Calculated properties

transition-state theory on r²SCAN+rVV10 gives the reaction NH2* + N2H4 → NHNH2* + NH3 (surface group's replacement) on amorphous Si2N2O with 1.7 NH2, 3.4 OH and 3.4 NH per nm² (1.18 nm² cell) (remark: not checked against measurements; its edge-sharing tetrahedra may be unusually reactive; one patch of a glass that a learned potential made) a log10 of the rate constant (s⁻¹) for reaction from the adsorbed state at 400 °C of 2.2.
transition-state theory on r²SCAN+rVV10 predicts that the reaction Ge-O-H* + AlMe3 → Ge-O-AlMe2* + CH4 (next cycle's ligand exchange; following O-H* + GeCl4 → O-GeCl3* + HCl and then O-GeCl3* + H2O → O-GeCl2(OH)* + HCl and then O-GeCl2(OH)* + H2O → O-GeCl(OH)2* + HCl and then O-GeCl(OH)2* + H2O → O-Ge(OH)3* + HCl; the grafted Ge is bonded to one O of the surface) on α-cristobalite SiO2(101) with 4.9 single silanols per nm² (1.63 nm² cell) (remark: this method missed its lab check on barriers) has a log10 of the rate constant (s⁻¹) for reaction from the adsorbed state at 100 °C of 7.2, a log10 of the rate constant (s⁻¹) for reaction from the adsorbed state at 200 °C of 8.4, a log10 of the rate constant (s⁻¹) for reaction from the adsorbed state at 300 °C of 9.3 and a log10 of the rate constant (s⁻¹) for reaction from the adsorbed state at 400 °C of 9.9.
transition-state theory on RPBE//r²SCAN+rVV10 gives the etch step (*N)2Si(OH)2 + H2O(g) + H2O(g) → (*N)Si(OH)3 + *NH + H2O(g) (H2O breaking the Si-N back bond, with a second H2O as the proton's relay; once the site has reacted with 1 H2O) on amorphous Si3N4 with 4.3 NH2 and 4.3 NH per nm² (at the Si that starts bonded to O at 1.63, O at 1.66, N at 1.75 and N at 1.79 Å, whose 1.75 Å bond breaks, 1.16 nm² cell) (remark: r2SCAN+rVV10 missed its lab check on barriers; its edge-sharing tetrahedra may be unusually reactive; one patch of a glass that a learned potential made; one site of one small amorphous model; the surface is metastable, as it has a lower form) a log10 of the rate constant in s⁻¹ for reaction from the adsorbed state at 25 °C of -22.7 and a log10 of the rate constant in s⁻¹ for reaction from the adsorbed state at 250 °C of -8.1.
transition-state theory on RPBE//r²SCAN+rVV10 predicts that the ligand transfer F* + AlCl2(CH3) → Cl* + AlFCl(CH3), which hands Cl to a top Al atom (originally bonded to 2 O and 2 F) on fluorinated α-Al2O3(0001), with 10.2 F per nm² (1.37 nm² cell) (remark: r2SCAN+rVV10 missed its lab check on barriers; a higher saddle may lie on the way; a lower path may exist; the starting site has a lower form) has a log10 of the rate constant (s⁻¹) from the adsorbed state at 150 °C of 4.3, a log10 of the rate constant (s⁻¹) from the adsorbed state at 250 °C of 5.9 and a log10 of the rate constant (s⁻¹) from the adsorbed state at 350 °C of 7.0.
transition-state theory on RPBE//r²SCAN+rVV10 predicts that the reaction GaCl3(g) → GaCl2* + Cl* (dissociative adsorption; GaCl2 goes to the Ge rest atom and Cl to the Ge adatom) at an adatom and the nearest rest atom (bare Ge and bare Ge) on unpassivated Ge(111)-2×2 surface with germanium adatoms (1.66 nm² cell) (remark: r2SCAN+rVV10 missed its lab check on barriers) has a log10 of the rate constant in s⁻¹ from the adsorbed state at 300 °C of 10.8, a log10 of the rate constant in s⁻¹ from the adsorbed state at 400 °C of 11.0 and a log10 of the rate constant in s⁻¹ from the adsorbed state at 500 °C of 11.2.
transition-state theory on RPBE//r²SCAN+rVV10 gives the reaction Cl* + H* → HCl(g) (recombinative desorption) at facing atoms of two dimer rows (Ge-Cl and Sn-H) on otherwise H-saturated Ge(001)(2×1) (2.56 nm² cell) (remark: r2SCAN+rVV10 missed its lab check on barriers) a log10 of k in 1/s for the activated step at a temperature of 300 °C of -1.9, a log10 of k in 1/s for the activated step at a temperature of 400 °C of 0.4 and a log10 of k in 1/s for the activated step at a temperature of 500 °C of 2.1.
transition-state theory on ωB97M-V//r²SCAN+rVV10 predicts that the ligand transfer F* + SiHCl(CH3)2 → H* + SiFCl(CH3)2, which hands H to a top In atom (originally bonded to 3 O and 3 F) on fluorinated (111)-oriented slab of bixbyite In2O3 with 3.4 × 10¹⁴ fluorine atoms per cm² (1.78 nm² cell) (remark: r2SCAN+rVV10 missed its lab check on barriers; the reagent may bind far more strongly at the surface's O) has a log10 of the rate constant (s⁻¹) from the adsorbed state at 150 °C of 1.0, a log10 of the rate constant (s⁻¹) from the adsorbed state at 250 °C of 3.2 and a log10 of the rate constant (s⁻¹) from the adsorbed state at 350 °C of 4.6.
transition-state theory on ωB97M-V//r²SCAN+rVV10 with a CCSD(T) cluster correction predicts that the reaction BH2* → BH* + H* (decomposition of an adsorbed fragment; the group's H moves to a surface C atom that is bonded to its site) at the two atoms of one dimer (C-BH2 and bare C) on otherwise H-terminated diamond(001)-(2×1) surface (1.01 nm² cell) (remark: r2SCAN+rVV10 missed its lab check on barriers; the surface rearranged as it relaxed) has a log10 of k in 1/s for the activated step at a temperature of 700 °C of 7.9, a log10 of k in 1/s for the activated step at a temperature of 900 °C of 8.8 and a log10 of k in 1/s for the activated step at a temperature of 1100 °C of 9.5.